Calculated properties

Task: estimate the optPBE-vdW result for a cadmium dopant on an indium site (Cd$_{\mathrm{In}}$) (6-fold site) in NiIn$_3$ (space group #136) (1 out of 24) (remark: doubtful: it includes the strain energy of another functional's geometry).
Answer: energy of substitution -0.14 eV

Task: estimate the MACE-MPA-0 (machine-learned potential) result for S substituting for Cl in CsClF2 (space group R-3m) (1 in 8).
Answer: energy of substitution 0.41 eV

Q: What does DFT-r2SCAN give for a barium dopant on a lanthanum site (Ba$_{\mathrm{La}}$) in LaCuO$_3$ (space group #40) (1 out of 6) (remark: doubtful: it includes the strain energy of another functional's geometry)?
A: The energy of substitution is 4.72 eV.

Q: What does DFT-r2SCAN give for a lead dopant on a strontium site (Pb$_{\mathrm{Sr}}$) in SrH$_2$O$_2$ (space group #62) (1 out of 8)?
A: The energy of substitution is 4.51 eV.

Q: What does DFT-r2SCAN give for Ni substituting for Mg in MgVO3 (space group Cmcm) (1 in 6)?
A: The energy of substitution is 4.15 eV.

Q: What does vdW-DF-cx give for a chlorine dopant on a sulfur site (Cl$_{\mathrm{S}}$) in Hf$_3$SSe$_3$Te$_2$ (space group #156) (1 out of 4) (remark: doubtful: it includes the strain energy of another functional's geometry)?
A: The energy of substitution is 0.16 eV.

Q: What does GAM give for an antimony dopant on a selenium site (Sb$_{\mathrm{Se}}$) in CuIn$_5$S$_4$Se$_4$ (space group #111) (1 out of 8) (remark: doubtful: it includes the strain energy of another functional's geometry)?
A: The energy of substitution is 1.64 eV.

Q: What does r²SCAN+rVV10 give for Co substituting for Ni in PtNiCu2 (space group I4/mmm) (1 in 8) (remark: doubtful: the cells may be in different spin or electronic states, so their differences needn't come from the stated change)?
A: The energy of substitution is 0.08 eV.

Q: What does DFT-HSE06 give for an iridium dopant on a tungsten site (Ir$_{\mathrm{W}}$) in W$_2$B (space group #140) (1 out of 16)?
A: The energy of substitution is 0.17 eV.

Task: estimate the BEEF-vdW result for a chlorine dopant on a bromine site (Cl$_{\mathrm{Br}}$) (site 2 of 2) in Te$_2$Br (space group #62) (1 out of 16).
Answer: energy of substitution -0.17 eV

Task: estimate the DFT-HSE06 result for Ni substituting for Ag in AgGaTe2 (space group I-42d) (1 in 8) (remark: doubtful: it includes the strain energy of another functional's geometry).
Answer: energy of substitution -0.06 eV

Q: What does DFT-PBEsol give for a silver dopant on a copper site (Ag$_{\mathrm{Cu}}$) in Y$_5$CuTe$_4$ (space group #87) (1 out of 4)?
A: The energy of substitution is -0.18 eV.

Task: estimate the AM05 result for a mercury dopant on an indium site (Hg$_{\mathrm{In}}$) in MgPt$_2$In (space group #123) (1 out of 8) (remark: doubtful: it includes the strain energy of another functional's geometry).
Answer: energy of substitution 0.03 eV

Task: estimate the DFT-PBEsol result for a tin dopant on a silicon site (Sn$_{\mathrm{Si}}$) (3-fold site) in Yb$_3$Si$_5$ (space group #157) (1 out of 15).
Answer: energy of substitution 0.90 eV

Task: estimate the OFR2 result for As substituting for Te (site 1 of 2) in Ge6S3SeTe2 (space group P1) (1 in 4) (remark: doubtful: it includes the strain energy of another functional's geometry).
Answer: energy of substitution 0.31 eV

Task: estimate the PET-OMAD-S (machine-learned potential) result for a silicon dopant on an arsenic site (Si$_{\mathrm{As}}$) in SrPd$_2$SnAs (space group #67) (1 out of 6).
Answer: energy of substitution 0.11 eV